{"formula": "amorphous InGaZnO4 (cooled at 270 K/ps)", "case": "O atom (bonded to 1 In and 2 Ga; 3.18 Å from the defect) at an O vacancy (charge +2; the missing O was bonded to 1 In, 1 Ga and 1 Zn; nearest metals Zn at 2.0 Å, In at 2.3 Å, Ga at 2.5 Å, Zn at 3.1 Å and In at 3.3 Å)", "xc": "DFT (r2SCAN)", "remark": "not checked against measurements; a learned potential made the glass; without the cell's charged background, about 0.2 eV higher per unit of positive charge; with the core hole its sign may differ", "initial-state chemical shift of the O 1s binding energy from its mean in the defect-free film [eV]": 0.83, "initial-state O 1s core-level binding energy shift relative to the same atom in the defect-free structure [eV]": 0.42}